Relaxed structures from a DFT study of the ligand transfer F* + Hhfac → hfac* + HF, which hands hfac to the added Ga atom (originally bonded to 6 F) on GaF3(01-12) with one added GaF3 unit

They can include metastable forms and reference structures, such as a clean host or a free molecule. Learned potentials proposed many of the starting structures, and made any amorphous part.

A slab (C5F153Ga49H2O2), relaxed in r2SCAN+rVV10 with the first 56 atoms held:
211
Lattice="14.2072 0 0 0.9766 14.1736 0 0 0 30" pbc="T T F"
F 6.819 0.623 6
F 13.922 0.623 6
F 3.511 4.167 6.001
F 10.614 4.166 6
F 7.306 7.71 6
F 14.411 7.71 6
F 3.999 11.253 6
F 11.103 11.253 6
F 2.131 0.551 7.268
F 9.235 0.551 7.268
F 4.355 1.89 7.332
F 11.459 1.89 7.331
F 5.927 4.095 7.269
F 13.031 4.095 7.268
F 1.047 5.433 7.332
F 8.151 5.433 7.331
F 2.62 7.638 7.269
F 9.723 7.638 7.268
F 4.843 8.977 7.332
F 11.947 8.977 7.331
F 6.415 11.182 7.269
F 13.519 11.181 7.269
F 1.536 12.52 7.332
F 8.639 12.52 7.331
Ga 0.254 0.226 7.605
Ga 7.357 0.226 7.605
Ga 4.05 3.77 7.606
Ga 11.153 3.77 7.605
Ga 0.742 7.313 7.606
Ga 7.846 7.313 7.605
Ga 4.538 10.857 7.606
Ga 11.642 10.857 7.605
Ga 3.792 0.278 8.02
Ga 10.896 0.278 8.02
Ga 0.484 3.821 8.02
Ga 7.588 3.821 8.02
Ga 4.28 7.365 8.02
Ga 11.384 7.365 8.02
Ga 0.973 10.908 8.02
Ga 8.076 10.908 8.02
F 7.137 2.047 8.249
F 14.241 2.047 8.249
F 2.252 3.317 8.225
F 9.355 3.317 8.225
F 3.829 5.591 8.25
F 10.933 5.591 8.249
F 6.048 6.86 8.226
F 13.151 6.86 8.225
F 7.626 9.134 8.249
F 14.729 9.134 8.25
F 2.74 10.403 8.226
F 9.844 10.403 8.225
F 4.318 12.678 8.249
F 11.421 12.678 8.249
F 6.536 13.947 8.225
F 13.639 13.947 8.225
F 4.575 3.444 9.464
F 11.668 3.444 9.464
F 1.251 6.987 9.474
F 8.353 6.996 9.468
F 5.06 10.544 9.477
F 12.145 10.56 9.494
F 1.738 14.087 9.485
F 8.855 14.084 9.467
F 3.415 0.872 9.712
F 10.534 0.867 9.717
F 7.211 4.427 9.708
F 14.318 4.406 9.712
F 3.935 7.964 9.713
F 11.004 7.984 9.693
F 7.718 11.517 9.71
F 14.786 11.537 9.688
F 1.512 9.31 10.832
F 2.965 11.518 10.835
F 5.763 0.89 10.852
F 12.879 0.883 10.906
F 1.011 2.22 10.909
F 8.114 2.251 10.874
F 2.465 4.413 10.852
F 9.56 4.437 10.864
F 4.842 5.777 10.878
F 11.91 5.778 10.851
F 6.27 7.994 10.912
F 13.369 7.957 10.926
F 8.607 9.335 10.877
F 10.065 11.538 10.913
F 5.304 12.867 10.901
F 12.404 12.868 10.924
Ga 7.566 0.475 11.218
Ga 4.268 4.008 11.215
Ga 11.365 4.007 11.219
Ga 0.985 7.53 11.246
Ga 8.065 7.56 11.228
Ga 4.757 11.09 11.249
Ga 0.47 0.448 11.262
Ga 11.865 11.094 11.286
Ga 11.603 7.555 11.435
Ga 1.211 11.085 11.406
Ga 4.025 0.47 11.479
Ga 11.123 0.473 11.493
Ga 0.718 3.999 11.478
Ga 7.817 4.025 11.476
Ga 4.527 7.549 11.489
Ga 8.314 11.114 11.48
F 2.227 0.032 11.84
F 9.308 0.063 11.835
F 3.736 2.299 11.841
F 10.819 2.306 11.834
F 6.014 3.591 11.831
F 13.11 3.582 11.819
F 0.423 5.815 11.84
F 7.513 5.852 11.843
F 2.746 7.074 11.794
F 9.796 7.116 11.787
F 4.211 9.374 11.843
F 11.298 9.37 11.817
F 13.634 10.641 11.813
F 6.512 10.669 11.824
F 0.925 12.901 11.846
F 8.002 12.944 11.838
F 7.178 1.132 12.982
F 3.897 4.638 12.99
F 10.99 4.639 12.996
F 0.769 8.109 13.007
F 7.819 8.196 13.04
F 4.421 11.693 13.038
F 0.14 1.022 13.068
F 1.831 10.769 13.132
F 11.574 11.663 13.083
F 4.557 0.155 13.244
F 11.648 0.169 13.247
F 1.278 3.652 13.223
F 8.352 3.689 13.238
F 11.902 7.147 13.216
F 8.846 10.78 13.232
F 5.048 7.21 13.259
F 12.269 9.438 14.349
F 9.546 1.095 14.439
F 13.372 4.546 14.377
F 1.713 5.926 14.436
F 8.675 6.013 14.429
F 6.759 11.686 14.442
F 13.901 11.81 14.366
F 2.455 1.04 14.489
F 4.842 2.445 14.523
F 11.935 2.451 14.497
F 6.256 4.575 14.461
F 2.975 8.209 14.512
F 5.342 9.502 14.465
F 9.121 13.116 14.457
Ga 7.754 0.734 14.671
Ga 4.45 4.249 14.686
Ga 11.584 4.25 14.681
F 2.005 13.053 14.681
Ga 0.657 0.729 14.82
Ga 1.235 7.684 14.808
Ga 8.278 7.786 14.762
Ga 4.977 11.293 14.769
F 13.705 7.046 14.912
Ga 1.427 11.286 14.895
Ga 12.113 11.292 14.851
Ga 11.97 7.703 15.046
F 14.753 9.535 14.979
Ga 4.258 0.681 15.09
Ga 11.327 0.693 15.097
Ga 0.976 4.256 15.053
Ga 8.071 4.25 15.079
Ga 4.768 7.768 15.112
F 10.106 8.044 15.122
Ga 8.557 11.352 15.074
F 3.237 10.846 15.311
F 6.12 0.264 15.379
F 13.178 0.255 15.401
F 7.601 2.409 15.448
F 0.439 2.458 15.417
F 2.822 3.763 15.404
F 9.929 3.841 15.38
F 6.627 7.317 15.408
F 8.056 9.494 15.414
F 10.365 10.872 15.363
F 4.743 13.015 15.41
F 11.823 13.056 15.395
F 4.302 5.919 15.451
F 11.485 5.907 15.544
F 12.823 10.805 16.525
F 0.577 4.877 16.634
F 10.987 1.272 16.709
F 7.741 4.877 16.672
F 1.132 8.038 16.669
F 4.442 8.288 16.744
F 12.574 8.324 16.71
F 1.119 11.075 16.709
F 8.225 11.911 16.693
F 3.96 1.146 16.754
F 5.526 10.815 16.808
F 1.247 0.43 16.854
Ga 14.114 9.499 17.04
H 4.266 13.469 18.001
C 0.805 0.311 18.213
F 13.722 0.499 18.214
C 5.374 11.023 18.211
C 3.571 12.728 18.372
C 3.944 11.429 18.526
F 6.219 11.984 18.514
C 2.214 13.072 18.66
F 14.26 9.559 18.758
F 5.732 9.898 18.768
F 1.42 1.28 18.857
O 3.186 10.448 18.935
H 2.289 10.827 19.142
O 1.381 12.341 19.178

A slab (C5F153Ga49H2O2), relaxed in r2SCAN+rVV10 with the first 56 atoms held:
211
Lattice="14.2072 0 0 0.9766 14.1736 0 0 0 30" pbc="T T F"
F 6.819 0.623 6
F 13.922 0.623 6
F 3.511 4.167 6.001
F 10.614 4.166 6
F 7.306 7.71 6
F 14.411 7.71 6
F 3.999 11.253 6
F 11.103 11.253 6
F 2.131 0.551 7.268
F 9.235 0.551 7.268
F 4.355 1.89 7.332
F 11.459 1.89 7.331
F 5.927 4.095 7.269
F 13.031 4.095 7.268
F 1.047 5.433 7.332
F 8.151 5.433 7.331
F 2.62 7.638 7.269
F 9.723 7.638 7.268
F 4.843 8.977 7.332
F 11.947 8.977 7.331
F 6.415 11.182 7.269
F 13.519 11.181 7.269
F 1.536 12.52 7.332
F 8.639 12.52 7.331
Ga 0.254 0.226 7.605
Ga 7.357 0.226 7.605
Ga 4.05 3.77 7.606
Ga 11.153 3.77 7.605
Ga 0.742 7.313 7.606
Ga 7.846 7.313 7.605
Ga 4.538 10.857 7.606
Ga 11.642 10.857 7.605
Ga 3.792 0.278 8.02
Ga 10.896 0.278 8.02
Ga 0.484 3.821 8.02
Ga 7.588 3.821 8.02
Ga 4.28 7.365 8.02
Ga 11.384 7.365 8.02
Ga 0.973 10.908 8.02
Ga 8.076 10.908 8.02
F 7.137 2.047 8.249
F 14.241 2.047 8.249
F 2.252 3.317 8.225
F 9.355 3.317 8.225
F 3.829 5.591 8.25
F 10.933 5.591 8.249
F 6.048 6.86 8.226
F 13.151 6.86 8.225
F 7.626 9.134 8.249
F 14.729 9.134 8.25
F 2.74 10.403 8.226
F 9.844 10.403 8.225
F 4.318 12.678 8.249
F 11.421 12.678 8.249
F 6.536 13.947 8.225
F 13.639 13.947 8.225
F 4.575 3.443 9.463
F 11.669 3.444 9.465
F 1.249 6.991 9.478
F 8.357 6.995 9.466
F 5.055 10.546 9.48
F 12.144 10.562 9.497
F 1.747 14.076 9.467
F 8.853 14.085 9.468
F 3.41 0.873 9.71
F 10.526 0.866 9.716
F 7.216 4.425 9.71
F 14.323 4.406 9.715
F 3.93 7.97 9.709
F 11.009 7.984 9.694
F 7.721 11.515 9.712
F 14.792 11.531 9.694
F 5.76 0.891 10.85
F 2.962 11.518 10.848
F 12.869 0.882 10.874
F 1.011 2.224 10.895
F 8.114 2.249 10.877
F 2.465 4.413 10.859
F 9.565 4.436 10.87
F 4.844 5.776 10.867
F 11.914 5.777 10.853
F 6.273 7.993 10.9
F 13.373 7.957 10.936
F 1.514 9.314 10.853
F 8.61 9.335 10.878
F 10.065 11.538 10.919
F 5.294 12.866 10.901
F 12.403 12.868 10.927
Ga 0.461 0.452 11.224
Ga 7.562 0.474 11.221
Ga 4.271 4.008 11.214
Ga 11.37 4.007 11.221
Ga 8.067 7.559 11.225
Ga 0.989 7.53 11.254
Ga 4.756 11.088 11.257
Ga 11.863 11.094 11.292
Ga 11.605 7.555 11.436
Ga 1.209 11.091 11.422
Ga 4.02 0.47 11.476
Ga 11.119 0.472 11.492
Ga 0.722 3.999 11.487
Ga 7.82 4.023 11.478
Ga 4.53 7.548 11.476
Ga 8.312 11.113 11.485
F 2.21 0.041 11.83
F 9.306 0.062 11.836
F 3.731 2.3 11.834
F 10.823 2.305 11.833
F 6.016 3.591 11.831
F 13.115 3.581 11.824
F 7.514 5.85 11.841
F 2.752 7.069 11.791
F 9.799 7.114 11.785
F 4.212 9.368 11.846
F 11.298 9.37 11.819
F 13.632 10.646 11.821
F 6.512 10.665 11.822
F 0.918 12.918 11.838
F 7.998 12.944 11.839
F 0.428 5.812 11.851
F 0.082 1.048 13.02
F 7.174 1.127 12.986
F 3.903 4.643 12.985
F 11.009 4.637 13.002
F 0.784 8.105 13.018
F 7.819 8.191 13.034
F 4.424 11.679 13.045
F 11.577 11.664 13.091
F 4.558 0.147 13.231
F 11.652 0.167 13.247
F 1.267 3.629 13.24
F 8.36 3.683 13.237
F 11.905 7.147 13.217
F 5.063 7.204 13.241
F 1.813 10.831 13.16
F 8.84 10.79 13.239
F 2.425 1.016 14.406
F 9.532 1.083 14.432
F 13.393 4.501 14.427
F 8.691 6.005 14.415
F 12.265 9.44 14.351
F 13.901 11.823 14.399
F 4.849 2.439 14.466
F 11.937 2.442 14.482
F 6.272 4.574 14.458
F 1.712 5.916 14.454
F 2.984 8.19 14.522
F 5.34 9.498 14.484
F 6.744 11.679 14.453
F 9.098 13.116 14.497
Ga 0.632 0.745 14.73
Ga 7.737 0.738 14.683
Ga 4.468 4.234 14.674
Ga 11.592 4.241 14.691
Ga 1.236 7.679 14.825
Ga 8.289 7.775 14.753
Ga 4.963 11.291 14.792
F 1.992 13.088 14.844
F 13.709 7.035 14.91
Ga 12.106 11.291 14.863
Ga 11.977 7.701 15.048
F 14.758 9.531 14.984
Ga 1.417 11.292 14.954
Ga 4.235 0.682 15.073
Ga 11.317 0.697 15.099
Ga 1.003 4.235 15.085
Ga 8.083 4.249 15.078
Ga 4.782 7.749 15.082
F 10.111 8.039 15.124
Ga 8.537 11.347 15.092
F 3.218 10.832 15.303
F 6.096 0.284 15.393
F 13.192 0.304 15.426
F 2.845 3.754 15.398
F 9.937 3.829 15.381
F 4.316 5.908 15.436
F 6.637 7.301 15.393
F 8.056 9.48 15.398
F 10.352 10.884 15.37
F 4.72 13.028 15.382
F 11.828 13.062 15.401
F 0.528 2.401 15.503
F 7.601 2.415 15.455
F 11.491 5.901 15.54
F 12.794 10.792 16.536
F 3.835 1.244 16.672
F 10.96 1.294 16.698
F 0.607 4.865 16.66
F 7.763 4.893 16.667
F 1.133 8.04 16.685
F 4.478 8.253 16.731
F 12.575 8.311 16.709
F 8.171 11.864 16.719
F 1.079 11.054 16.754
F 5.389 10.982 16.861
Ga 14.104 9.501 17.065
F 6.695 9.586 17.93
C 5.707 10.437 18.125
O 3.36 10.357 18.528
F 14.182 9.514 18.786
C 4.438 9.813 18.754
F 6.134 11.457 18.843
H 2.317 9.339 19.502
C 4.646 8.698 19.616
H 5.623 8.263 19.749
O 2.328 8.556 20.112
C 3.561 8.144 20.225
F 2.989 5.901 20.59
C 3.671 6.922 21.12
F 4.944 6.542 21.272
F 3.163 7.18 22.33

A slab (C5F153Ga49H2O2), relaxed in r2SCAN+rVV10 with the first 56 atoms held:
211
Lattice="14.2072 0 0 0.9766 14.1736 0 0 0 30" pbc="T T F"
F 6.819 0.623 6
F 13.922 0.623 6
F 3.511 4.167 6.001
F 10.614 4.166 6
F 7.306 7.71 6
F 14.411 7.71 6
F 3.999 11.253 6
F 11.103 11.253 6
F 2.131 0.551 7.268
F 9.235 0.551 7.268
F 4.355 1.89 7.332
F 11.459 1.89 7.331
F 5.927 4.095 7.269
F 13.031 4.095 7.268
F 1.047 5.433 7.332
F 8.151 5.433 7.331
F 2.62 7.638 7.269
F 9.723 7.638 7.268
F 4.843 8.977 7.332
F 11.947 8.977 7.331
F 6.415 11.182 7.269
F 13.519 11.181 7.269
F 1.536 12.52 7.332
F 8.639 12.52 7.331
Ga 0.254 0.226 7.605
Ga 7.357 0.226 7.605
Ga 4.05 3.77 7.606
Ga 11.153 3.77 7.605
Ga 0.742 7.313 7.606
Ga 7.846 7.313 7.605
Ga 4.538 10.857 7.606
Ga 11.642 10.857 7.605
Ga 3.792 0.278 8.02
Ga 10.896 0.278 8.02
Ga 0.484 3.821 8.02
Ga 7.588 3.821 8.02
Ga 4.28 7.365 8.02
Ga 11.384 7.365 8.02
Ga 0.973 10.908 8.02
Ga 8.076 10.908 8.02
F 7.137 2.047 8.249
F 14.241 2.047 8.249
F 2.252 3.317 8.225
F 9.355 3.317 8.225
F 3.829 5.591 8.25
F 10.933 5.591 8.249
F 6.048 6.86 8.226
F 13.151 6.86 8.225
F 7.626 9.134 8.249
F 14.729 9.134 8.25
F 2.74 10.403 8.226
F 9.844 10.403 8.225
F 4.318 12.678 8.249
F 11.421 12.678 8.249
F 6.536 13.947 8.225
F 13.639 13.947 8.225
F 4.573 3.447 9.467
F 11.668 3.446 9.465
F 1.25 6.985 9.475
F 8.353 6.994 9.467
F 5.062 10.54 9.472
F 12.147 10.558 9.49
F 1.735 14.092 9.49
F 8.856 14.085 9.466
F 3.418 0.872 9.714
F 10.536 0.87 9.716
F 7.211 4.426 9.709
F 14.323 4.4 9.716
F 3.933 7.964 9.713
F 11.002 7.982 9.692
F 7.712 11.521 9.706
F 14.786 11.536 9.688
F 1.511 9.306 10.832
F 2.965 11.516 10.828
F 5.763 0.892 10.852
F 12.882 0.886 10.915
F 1.014 2.22 10.921
F 8.114 2.253 10.874
F 2.465 4.414 10.863
F 9.559 4.439 10.867
F 4.843 5.777 10.883
F 11.907 5.778 10.852
F 6.267 7.992 10.909
F 13.37 7.956 10.931
F 8.602 9.333 10.87
F 10.064 11.538 10.899
F 5.307 12.868 10.899
F 12.405 12.87 10.917
Ga 7.566 0.476 11.217
Ga 4.268 4.009 11.221
Ga 11.365 4.007 11.22
Ga 0.985 7.527 11.248
Ga 8.063 7.56 11.225
Ga 4.757 11.091 11.239
Ga 0.471 0.447 11.274
Ga 11.864 11.097 11.28
Ga 11.601 7.557 11.434
Ga 1.211 11.083 11.405
Ga 4.027 0.471 11.484
Ga 11.123 0.474 11.492
Ga 0.719 3.996 11.488
Ga 7.816 4.026 11.476
Ga 4.526 7.55 11.488
Ga 8.313 11.115 11.47
F 2.231 0.029 11.842
F 9.307 0.064 11.832
F 3.737 2.301 11.846
F 10.817 2.308 11.832
F 6.014 3.593 11.836
F 13.11 3.584 11.826
F 0.423 5.812 11.844
F 7.512 5.852 11.843
F 2.748 7.072 11.795
F 9.793 7.122 11.792
F 4.212 9.376 11.842
F 11.295 9.373 11.81
F 13.633 10.64 11.808
F 6.51 10.667 11.816
F 0.926 12.898 11.846
F 8.002 12.943 11.834
F 7.176 1.135 12.98
F 3.9 4.644 13.001
F 10.991 4.638 12.998
F 0.784 8.096 13.013
F 7.799 8.193 13.037
F 4.416 11.699 13.025
F 0.153 1.018 13.084
F 1.84 10.758 13.125
F 11.569 11.669 13.071
F 11.645 0.17 13.244
F 1.278 3.657 13.239
F 8.346 3.694 13.242
F 11.905 7.145 13.213
F 8.857 10.767 13.213
F 4.559 0.164 13.25
F 5.036 7.212 13.264
F 12.269 9.439 14.328
F 9.542 1.099 14.439
F 13.374 4.533 14.398
F 8.653 6.018 14.439
F 6.772 11.694 14.388
F 13.899 11.805 14.352
F 9.122 13.118 14.433
F 2.459 1.032 14.501
F 11.931 2.45 14.499
F 4.842 2.457 14.537
F 6.253 4.594 14.471
F 1.713 5.932 14.463
F 5.327 9.498 14.454
F 2.975 8.209 14.573
F 2.001 13.035 14.641
Ga 7.753 0.734 14.668
Ga 11.581 4.248 14.685
Ga 4.451 4.263 14.698
Ga 4.991 11.309 14.744
Ga 0.664 0.708 14.843
Ga 1.216 7.688 14.827
Ga 8.269 7.793 14.757
Ga 12.114 11.291 14.837
F 13.697 7.038 14.918
Ga 1.424 11.273 14.889
Ga 11.963 7.71 15.04
F 14.755 9.53 14.959
Ga 8.564 11.355 15.044
Ga 4.26 0.689 15.105
Ga 11.324 0.691 15.097
Ga 0.976 4.247 15.071
Ga 8.068 4.247 15.084
Ga 4.767 7.78 15.116
F 10.095 8.05 15.101
F 3.248 10.854 15.31
F 10.364 10.864 15.339
F 13.171 0.247 15.392
F 6.123 0.263 15.384
F 7.592 2.41 15.445
F 2.832 3.782 15.425
F 9.924 3.84 15.381
F 6.613 7.341 15.428
F 8.043 9.501 15.399
F 4.755 13.018 15.413
F 11.814 13.055 15.382
F 0.466 2.44 15.451
F 4.311 5.945 15.477
F 11.472 5.91 15.533
F 12.803 10.813 16.516
F 0.583 4.878 16.649
F 10.98 1.271 16.707
F 7.737 4.866 16.68
F 1.12 8.071 16.689
F 12.549 8.331 16.692
F 5.668 10.812 16.673
F 1.087 11.066 16.699
F 8.249 11.91 16.669
F 1.221 0.266 16.848
F 3.957 1.155 16.765
F 4.464 8.331 16.781
Ga 14.087 9.523 17.081
H 3.809 9.49 17.893
C 5.485 11.253 18.036
C 0.736 0.164 18.21
F 13.659 0.379 18.165
F 6.139 12.376 18.151
O 3.327 10.232 18.326
C 4.002 11.364 18.302
H 4.17 13.439 18.348
C 3.495 12.603 18.479
F 6.06 10.302 18.742
C 2.098 12.91 18.708
F 14.068 9.488 18.795
F 1.349 1.136 18.853
O 1.24 12.23 19.206

A slab (C5F152Ga49HO2), relaxed in r2SCAN+rVV10 with the first 56 atoms held:
209
Lattice="14.2072 0 0 0.9766 14.1736 0 0 0 30" pbc="T T F"
F 6.819 0.623 6
F 13.922 0.623 6
F 3.511 4.167 6.001
F 10.614 4.166 6
F 7.306 7.71 6
F 14.411 7.71 6
F 3.999 11.253 6
F 11.103 11.253 6
F 2.131 0.551 7.268
F 9.235 0.551 7.268
F 4.355 1.89 7.332
F 11.459 1.89 7.331
F 5.927 4.095 7.269
F 13.031 4.095 7.268
F 1.047 5.433 7.332
F 8.151 5.433 7.331
F 2.62 7.638 7.269
F 9.723 7.638 7.268
F 4.843 8.977 7.332
F 11.947 8.977 7.331
F 6.415 11.182 7.269
F 13.519 11.181 7.269
F 1.536 12.52 7.332
F 8.639 12.52 7.331
Ga 0.254 0.226 7.605
Ga 7.357 0.226 7.605
Ga 4.05 3.77 7.606
Ga 11.153 3.77 7.605
Ga 0.742 7.313 7.606
Ga 7.846 7.313 7.605
Ga 4.538 10.857 7.606
Ga 11.642 10.857 7.605
Ga 3.792 0.278 8.02
Ga 10.896 0.278 8.02
Ga 0.484 3.821 8.02
Ga 7.588 3.821 8.02
Ga 4.28 7.365 8.02
Ga 11.384 7.365 8.02
Ga 0.973 10.908 8.02
Ga 8.076 10.908 8.02
F 7.137 2.047 8.249
F 14.241 2.047 8.249
F 2.252 3.317 8.225
F 9.355 3.317 8.225
F 3.829 5.591 8.25
F 10.933 5.591 8.249
F 6.048 6.86 8.226
F 13.151 6.86 8.225
F 7.626 9.134 8.249
F 14.729 9.134 8.25
F 2.74 10.403 8.226
F 9.844 10.403 8.225
F 4.318 12.678 8.249
F 11.421 12.678 8.249
F 6.536 13.947 8.225
F 13.639 13.947 8.225
F 11.672 3.447 9.466
F 4.57 3.45 9.47
F 1.265 6.986 9.464
F 8.365 6.98 9.463
F 5.063 10.53 9.457
F 12.143 10.555 9.49
F 1.759 14.082 9.465
F 8.845 14.092 9.483
F 3.434 0.881 9.714
F 10.527 0.871 9.714
F 7.217 4.411 9.716
F 14.319 4.422 9.711
F 3.908 7.961 9.713
F 10.994 7.965 9.701
F 7.702 11.53 9.697
F 14.812 11.512 9.708
F 13.36 7.965 10.849
F 8.599 9.321 10.842
F 2.953 11.516 10.837
F 5.778 0.892 10.897
F 12.88 0.893 10.852
F 1.018 2.249 10.877
F 8.118 2.239 10.903
F 2.462 4.433 10.868
F 9.562 4.433 10.87
F 4.808 5.786 10.884
F 11.907 5.78 10.854
F 6.256 7.966 10.864
F 1.514 9.32 10.868
F 10.064 11.524 10.888
F 5.305 12.876 10.873
F 12.411 12.867 10.916
Ga 0.472 0.468 11.218
Ga 4.265 4.009 11.224
Ga 11.367 4.009 11.22
Ga 8.061 7.548 11.212
Ga 0.958 7.555 11.215
Ga 4.751 11.099 11.205
Ga 7.581 0.461 11.257
Ga 11.864 11.094 11.28
Ga 8.309 11.099 11.442
Ga 4.032 0.472 11.488
Ga 11.138 0.474 11.483
Ga 0.718 4.018 11.481
Ga 7.822 4.012 11.49
Ga 4.511 7.56 11.485
Ga 11.614 7.553 11.454
Ga 1.213 11.1 11.474
F 9.333 0.045 11.837
F 2.224 0.056 11.828
F 3.732 2.302 11.848
F 10.832 2.308 11.833
F 6.012 3.599 11.84
F 13.116 3.604 11.834
F 0.424 5.848 11.838
F 7.527 5.842 11.842
F 2.703 7.138 11.834
F 9.806 7.138 11.831
F 4.222 9.389 11.838
F 11.308 9.365 11.827
F 13.626 10.644 11.808
F 6.501 10.665 11.788
F 0.922 12.93 11.833
F 8.012 12.917 11.84
F 0.123 1.117 12.984
F 7.239 1.075 13.041
F 3.899 4.644 12.998
F 11 4.662 12.994
F 0.572 8.181 12.99
F 7.703 8.183 12.987
F 4.375 11.738 12.966
F 11.555 11.663 13.073
F 11.702 0.184 13.226
F 1.252 3.701 13.245
F 5.053 7.225 13.243
F 12.142 7.153 13.203
F 1.784 10.741 13.211
F 8.863 10.701 13.174
F 4.561 0.134 13.251
F 8.361 3.679 13.252
F 12.385 9.458 14.33
F 6.75 11.654 14.296
F 2.962 8.122 14.438
F 13.921 11.666 14.358
F 9.137 13.047 14.407
F 2.069 13.081 14.419
F 2.493 1.03 14.497
F 9.595 1.056 14.462
F 4.856 2.439 14.506
F 11.973 2.48 14.463
F 6.271 4.567 14.477
F 13.374 4.619 14.462
F 1.528 6.009 14.516
F 8.639 5.98 14.472
F 5.361 9.523 14.495
F 10.062 8.088 14.557
Ga 4.963 11.323 14.648
Ga 0.687 0.692 14.674
Ga 4.468 4.236 14.688
Ga 11.582 4.271 14.684
Ga 1.161 7.809 14.681
Ga 8.233 7.764 14.684
Ga 7.82 0.667 14.753
Ga 12.148 11.299 14.829
Ga 11.891 7.78 15.016
Ga 8.536 11.301 14.961
Ga 4.299 0.665 15.113
Ga 11.401 0.703 15.09
Ga 0.965 4.224 15.106
Ga 8.074 4.209 15.106
Ga 4.751 7.767 15.102
Ga 1.462 11.332 15.061
F 3.321 10.87 15.336
F 10.35 10.853 15.34
F 6.15 0.228 15.393
F 13.257 0.242 15.368
F 0.511 2.376 15.42
F 2.819 3.795 15.383
F 9.949 3.834 15.394
F 4.301 5.915 15.437
F 6.601 7.315 15.395
F 13.706 7.378 15.401
F 1 9.477 15.429
F 8.078 9.454 15.394
F 4.843 12.977 15.448
F 11.875 13.068 15.353
F 7.629 2.372 15.462
F 11.436 5.975 15.464
F 12.647 10.76 16.546
F 8.021 11.83 16.555
F 3.963 1.207 16.733
F 11.105 1.323 16.693
F 0.592 4.773 16.715
F 7.746 4.795 16.713
F 4.377 8.327 16.706
F 11.554 8.437 16.707
F 1.19 11.937 16.668
F 9.596 14.081 16.95
Ga 11.464 10.056 17.847
O 10.822 11.882 17.94
F 7.11 8.666 18.177
O 9.741 9.395 18.287
C 9.435 13.747 18.282
C 9.733 12.243 18.467
F 8.2 14.074 18.621
C 8.845 10.067 18.899
F 9.317 0.31 18.966
C 8.811 11.432 19.123
F 12.521 9.674 19.159
C 7.641 9.198 19.287
H 7.932 11.869 19.567
F 6.696 9.9 19.913
F 8.032 8.203 20.085
